Simulation summary

crystal; case; functional; (V − V0)/V0 [%]
Cu2Sb-type manganese aluminum germanide; under 15 GPa pressure; DFT (r2SCAN); -9.748